Simulation summary

## AlGaInN3 [P6_3mc, no. 186]
GGA-PBEsol results
B_0: 169 GPa

## AlYO3 [Pmc2_1, no. 26]
HSE06 results
computed VBM–CBM gap: 6.10 eV

## Nb2GaLuO8 [Cm, no. 8]
vdW-DF-cx results
remark: doubtful: it includes the strain energy of another functional's geometry
E_f: -2.72 eV/atom

## half-Heusler PtTiGe [F-43m, no. 216]
r²SCAN results
atomic volume: 17.5 Å³ per atom

## CuW5 [Cmmm, no. 65]
HSE06 results
DOS near E_F (about ±0.2 eV): 0.475 states/eV per atom

## Rb3CsSe2 [P-4m2, no. 115]
GGA-PBEsol results
electron effective mass: 0.31 mₑ

## Al5InAs3P3 [P3m1, no. 156], -3% equibiaxial strain in (0001)
HSE06 results
remark: without LO-TO splitting
maximum zone-center phonon frequency (no LO-TO splitting): 482 1/cm

## GaAlIn2Sc8 [Imm2, no. 44]
r²SCAN results
DOS near E_F (about ±0.4 eV): 1.066 states/eV per atom
maximum phonon frequency at Γ (simulation cell): 279.1 1/cm
energy relative to the composition-weighted average of Sc4InAl and Sc4InGa in their P-6m2 forms: -2.588 meV per atom

## Te [P3121], +1% uniaxial strain along [0001], other dimensions held
HSE06 results
mean NN distance: 2.797 Å
shortest Te–X distance (X in the first shell): 2.797 Å
maximum first-shell bond length around tellurium: 2.797 Å

## V2YLaO8 [I-4m2, no. 119]
HSE06 results
remark: doubtful: it includes the strain energy of another functional's geometry
energy relative to the composition-weighted average of LaVO4 and YVO4 in their I41/amd forms: 17.79 meV per atom

## GaInTi6N2 [Fm-3m, no. 225]
HSE06 results
computed VBM–CBM gap: 0.00 eV

## AgAuSn8 [C222]
optB88-vdW results
remark: doubtful: it includes the strain energy of another functional's geometry
energy relative to the composition-weighted average of AuSn4 and AgSn4 in their Ccce forms: 0.566 meV per atom

## K4H2ClBr [P2/m], at 6 GPa
GGA-PBEsol results
atomic volume: 21.6 Å³ per atom

## CoFe2Mn [I4/mmm, no. 139]
MEAM (force field) results
remark: without LO-TO splitting
maximum zone-center phonon frequency (no LO-TO splitting): 256 1/cm

## Zn4BeS4Se [R3m, no. 160]
GGA-PBEsol results
E_f: -0.81 eV/atom

## Cu2FeSr3O6 [C2/m, no. 12]
LDA results
DOS near E_F (about ±0.4 eV): 0.232 states/eV per atom
spin polarization around the Fermi energy: -42.26 %
largest local magnetic moment (spin contribution): 2.564 μ_B

## Au2N2C2SO [Pm], +1% biaxial strain in the (001) plane
rVV10 results
remark: without LO-TO splitting
maximum zone-center phonon frequency (no LO-TO splitting): 2162 1/cm

## Na3MnH6 [R-3]
CHGNet 0.3.0 (machine-learned potential) results
min. optical phonon freq. at Γ (imag. as negative): -172.3 1/cm

## In4ZnCdO8 [R3m, no. 160]
MACE-MPA-0 (machine-learned potential) results
atomic volume: 13.8 Å³ per atom

## SbRuO3 [R3c], on the lattice of SbCrO3
GGA-PBEsol results
computed VBM–CBM gap: 0.00 eV

## Ti4MoC5 [I4/m, no. 87]
GGA-PBEsol results
DOS near E_F (about ±0.2 eV): 0.293 states/eV per atom
modulus of rigidity (Hill average): 212.9 GPa
E_Hill: 513.5 GPa
single-crystal elastic constant C11: 600.4 GPa
single-crystal elastic constant C12: 145.8 GPa
single-crystal elastic constant C13: 121.4 GPa

## Ni3Sn-type SnMn3
rev-vdW-DF2 results
magnetization M: 2.40 μ_B/atom

## Al2BAs2Sb [Imm2, no. 44]
r²SCAN results
density ρ: 4.354 g/cm3
mean NN distance: 2.256 Å
a-axis length: 3.899 Å
length of lattice vector b: 11.70 Å
lattice constant c: 5.625 Å
average nearest-neighbor distance at the 4-coordinate Al site: 2.507 Å

## TaNb2VC4 [P3m1], on the lattice of TaNb2SiC4
r²SCAN results
mean NN distance: 2.032 Å
average nearest-neighbor distance at the 4-coordinate V site: 1.974 Å